With DFT-PBEsol, we obtain for yttrium rhodium germanide (Y2Rh3Ge) [R-3m] (remark: not checked against measurements) an e-ph coupling constant of 0.450, a λtr (∥ a) of 0.428, a transport electron-phonon coupling constant λtr along c of 0.459 and a logarithmically averaged phonon energy ħω_log of 13.9 meV.